formula	symmetry	system	theory	result	lab value
ScGeBiTe4	R3m	2D sheet, layer number N = 1	DFT (LDA)	calculated smallest valence-to-conduction band gap at the same k-point 0.884 eV	-
Al5P2As2Sb	R3m	(11-20) surface, 8.0 Å film	DFT-PBEsol	calculated smallest valence-to-conduction band gap at the same k-point 1.103 eV	-
Ba2GaSnAs	P21/m	(100) surface plane, 22.6 Å thick film	HSE12s+SOC	calculated smallest valence-to-conduction band gap at the same k-point 0.528 eV	-
GaNbO4	P2/c	-	DFT (LDA)	calculated smallest valence-to-conduction band gap at the same k-point 3.225 eV	-
Sc2Te3	R-3	(11-20) surface plane, 10.6 Å thick film	HISS	calculated smallest valence-to-conduction band gap at the same k-point 1.600 eV	-
Mg3S2Se	Immm	(100) surface, 5.6 Å film	DFT-HSE06	calculated smallest valence-to-conduction band gap at the same k-point 1.452 eV	-
RbICl	P-1	(100) surface, 18.3 Å film	DFT-r2SCAN	calculated smallest valence-to-conduction band gap at the same k-point 2.174 eV	-
CdZn4O5	I-4	-	HSE03	calculated smallest valence-to-conduction band gap at the same k-point 1.761 eV; hole conductivity effective mass (directional harmonic mean) 0.573 mₑ	-
Al4AsSb3	P3m1	-	HSEsol	calculated smallest valence-to-conduction band gap at the same k-point 0.924 eV	-
Mg2CuInS4	I-42m	(100) surface plane, 11.2 Å thick film	PBEsol+D3(BJ)	calculated smallest valence-to-conduction band gap at the same k-point 1.381 eV	-
CsO3Br	R3m	(11-20) surface plane, 12.9 Å thick film	DFT-HSE06	calculated smallest valence-to-conduction band gap at the same k-point 6.074 eV	-
La2GaN3	C2/c	(001) surface plane, 5.9 Å thick film	DFT-HSE06	calculated smallest valence-to-conduction band gap at the same k-point 2.380 eV	-
Ca2TeCl2	P-3m1	(11-20) surface plane, 9.0 Å thick film	SCAN	calculated smallest valence-to-conduction band gap at the same k-point 3.113 eV	-
Ba2HfS2Se2	I4/mmm	(001) surface plane, 16.2 Å thick film	DFT-HSE06	calculated smallest valence-to-conduction band gap at the same k-point 1.500 eV	-
CdTe	Pnma	(110) surface, 7.9 Å film	DFT-HSE06	calculated smallest valence-to-conduction band gap at the same k-point 2.157 eV	bulk CdTe (zinc blende, F-43m): band gap 1.5 eV
Bi3Sb3S4Te5	P1	2D sheet, layer number N = 1	HSE06+D3	calculated smallest valence-to-conduction band gap at the same k-point 1.409 eV	-
CaOCl	C2/m	2D sheet, 2L	HISS	calculated smallest valence-to-conduction band gap at the same k-point 6.502 eV; hole conductivity effective mass (directional harmonic mean) 1.617 mₑ	-
Al2O3	P63/mmc	(10-10) surface plane, 7.8 Å thick film	DFT-r2SCAN	calculated smallest valence-to-conduction band gap at the same k-point 3.463 eV	bulk Al2O3 (sapphire, R-3c): band gap 8.86 eV (perpendicular orientation)
La2Pd2O5	P42/m	-	DFT-HSE06	calculated smallest valence-to-conduction band gap at the same k-point 3.006 eV	-
Cs2SnHgBr6	R-3	-	DFT-HSE06	calculated smallest valence-to-conduction band gap at the same k-point 1.727 eV; hole conductivity effective mass (directional harmonic mean) 0.435 mₑ	-
SnGeSeTe	R3m	(11-20) surface plane, 10.5 Å thick film	DFT-r2SCAN	calculated smallest valence-to-conduction band gap at the same k-point 0.867 eV	-
RbSnCl2I	P21/m	-	DFT-PBEsol	calculated smallest valence-to-conduction band gap at the same k-point 1.704 eV	-
Ga2AlAsSe3	Cm	(010) surface plane, 3.9 Å thick film	DFT-HSE06	calculated smallest valence-to-conduction band gap at the same k-point 3.478 eV	-
Ca2CdSb2	Cmc21	(100) surface, 9.2 Å film	BEEF-vdW	calculated smallest valence-to-conduction band gap at the same k-point 0.651 eV	-